{"compound": "LiPbPO4", "space_group": "Pna21", "method": "r2SCAN", "Bader partial charge averaged over Li sites [e]": 0.90, "Bader partial charge averaged over Pb sites [e]": 1.49, "Bader partial charge averaged over P sites [e]": 3.86, "Bader partial charge averaged over O sites [e]": -1.56}
{"compound": "tetragonal ZnMnO2", "space_group": "I-42d, No. 122", "method": "r²SCAN+U", "Bader partial charge averaged over Zn sites [e]": 1.27, "Bader partial charge averaged over Mn sites [e]": 1.44, "Bader partial charge averaged over O sites [e]": -1.35}
{"compound": "BiScS2", "space_group": "P3m1", "method": "r²SCAN+rVV10", "Bader partial charge averaged over Bi sites [e]": 0.54, "Bader partial charge averaged over Sc sites [e]": 1.85, "Bader partial charge averaged over S sites [e]": -1.19}
{"compound": "Ce2Pa2O7", "space_group": "Fd-3m", "method": "r2SCAN", "Bader partial charge averaged over Ce sites [e]": 2.15, "Bader partial charge averaged over Pa sites [e]": 2.50, "Bader partial charge averaged over O sites [e]": -1.33}
{"compound": "IrPdAl2", "space_group": "P4/mmm", "method": "r2SCAN", "Bader partial charge averaged over Ir sites [e]": -2.58, "Bader partial charge averaged over Pd sites [e]": -1.57, "Bader partial charge averaged over Al sites [e]": 2.08}
{"compound": "dyscrasite (Ag3Sb)", "space_group": "Pmm2, No. 25", "method": "r2SCAN", "Bader partial charge averaged over Ag sites [e]": -0.01, "Bader partial charge averaged over Sb sites [e]": 0.02}
{"compound": "PbMg(CO3)2", "space_group": "R-3", "method": "r2SCAN", "Bader partial charge averaged over Pb sites [e]": 1.54, "Bader partial charge averaged over Mg sites [e]": 1.79, "Bader partial charge averaged over C sites [e]": 2.37, "Bader partial charge averaged over O sites [e]": -1.35}
{"compound": "C10H10N4O", "space_group": "Cc", "method": "r²SCAN+rVV10", "Bader partial charge averaged over C sites [e]": 0.24, "Bader partial charge averaged over H sites [e]": 0.16, "Bader partial charge averaged over O sites [e]": -0.63, "Bader partial charge averaged over N sites [e]": -0.85}
{"compound": "hexagonal Y3Mg3RhZn2", "space_group": "P-62m, No. 189", "method": "r2SCAN", "Bader partial charge averaged over Y sites [e]": 1.51, "Bader partial charge averaged over Mg sites [e]": 1.31, "Bader partial charge averaged over Rh sites [e]": -3.75, "Bader partial charge averaged over Zn sites [e]": -2.35}
{"compound": "monoclinic Ag2HgSnTeSe3", "space_group": "Cm, No. 8", "method": "r²SCAN+rVV10", "Bader partial charge averaged over Ag sites [e]": 0.28, "Bader partial charge averaged over Hg sites [e]": 0.36, "Bader partial charge averaged over Sn sites [e]": 1.15, "Bader partial charge averaged over Te sites [e]": -0.27, "Bader partial charge averaged over Se sites [e]": -0.60}
{"compound": "Ra2Ag3CuSn2S8", "space_group": "P1", "method": "r²SCAN+rVV10", "Bader partial charge averaged over Ag sites [e]": 0.36, "Bader partial charge averaged over Ra sites [e]": 1.57, "Bader partial charge averaged over Cu sites [e]": 0.46, "Bader partial charge averaged over Sn sites [e]": 1.58, "Bader partial charge averaged over S sites [e]": -0.98}
{"compound": "monoclinic Am2O2Br", "space_group": "C2/m, No. 12", "method": "r2SCAN", "Bader partial charge averaged over Am sites [e]": 1.75, "Bader partial charge averaged over O sites [e]": -1.35, "Bader partial charge averaged over Br sites [e]": -0.81}
{"compound": "C17H18ClNO", "space_group": "P-1", "method": "r²SCAN+rVV10", "Bader partial charge averaged over C sites [e]": 0.12, "Bader partial charge averaged over H sites [e]": 0.04, "Bader partial charge averaged over O sites [e]": -1.23, "Bader partial charge averaged over N sites [e]": -1.35, "Bader partial charge averaged over Cl sites [e]": -0.25}
{"compound": "C18H14N4", "space_group": "P-1", "method": "r²SCAN+rVV10", "Bader partial charge averaged over C sites [e]": 0.23, "Bader partial charge averaged over H sites [e]": 0.07, "Bader partial charge averaged over N sites [e]": -1.29}
{"compound": "triclinic La2Ru2Ga3", "space_group": "P-1, No. 2", "method": "r2SCAN", "Bader partial charge averaged over La sites [e]": 1.32, "Bader partial charge averaged over Ru sites [e]": -1.05, "Bader partial charge averaged over Ga sites [e]": -0.18}
{"compound": "cubic KIrCl6", "space_group": "F-43m, No. 216", "method": "r²SCAN+rVV10", "Bader partial charge averaged over K sites [e]": 0.88, "Bader partial charge averaged over Ir sites [e]": 1.38, "Bader partial charge averaged over Cl sites [e]": -0.38}
{"compound": "cubic Co2TiSi", "space_group": "Fm-3m, No. 225", "method": "r2SCAN", "Bader partial charge averaged over Co sites [e]": -0.56, "Bader partial charge averaged over Ti sites [e]": 1.38, "Bader partial charge averaged over Si sites [e]": -0.26}
{"compound": "MgAg4Sn", "space_group": "C2/m", "method": "r2SCAN", "Bader partial charge averaged over Mg sites [e]": 1.58, "Bader partial charge averaged over Ag sites [e]": -0.38, "Bader partial charge averaged over Sn sites [e]": -0.08}
{"compound": "monoclinic Hg2TcI8", "space_group": "C2/m, No. 12", "method": "r²SCAN+rVV10", "Bader partial charge averaged over Hg sites [e]": 0.44, "Bader partial charge averaged over Tc sites [e]": 1.00, "Bader partial charge averaged over I sites [e]": -0.23}
{"compound": "CaY5Zn4", "space_group": "P4/mmm", "method": "r2SCAN", "Bader partial charge averaged over Ca sites [e]": 1.08, "Bader partial charge averaged over Y sites [e]": 1.08, "Bader partial charge averaged over Zn sites [e]": -1.63}
{"compound": "cubic TaMnIrGa", "space_group": "F-43m, No. 216", "method": "r2SCAN", "Bader partial charge averaged over Ta sites [e]": 1.35, "Bader partial charge averaged over Mn sites [e]": -0.02, "Bader partial charge averaged over Ir sites [e]": -1.72, "Bader partial charge averaged over Ga sites [e]": 0.39}
{"compound": "monoclinic RbK3Cu2P2", "space_group": "Pm, No. 6", "method": "r²SCAN+rVV10", "Bader partial charge averaged over Rb sites [e]": 0.71, "Bader partial charge averaged over K sites [e]": 0.74, "Bader partial charge averaged over Cu sites [e]": -0.11, "Bader partial charge averaged over P sites [e]": -1.36}
{"compound": "Sr2MgRh4Ga3", "space_group": "P-4m2", "method": "r2SCAN", "Bader partial charge averaged over Sr sites [e]": 1.39, "Bader partial charge averaged over Mg sites [e]": 1.49, "Bader partial charge averaged over Rh sites [e]": -1.18, "Bader partial charge averaged over Ga sites [e]": 0.15}
{"compound": "monoclinic BiInS2", "space_group": "C2/c, No. 15", "method": "r²SCAN+rVV10", "Bader partial charge averaged over Bi sites [e]": 0.53, "Bader partial charge averaged over In sites [e]": 1.43, "Bader partial charge averaged over S sites [e]": -0.98}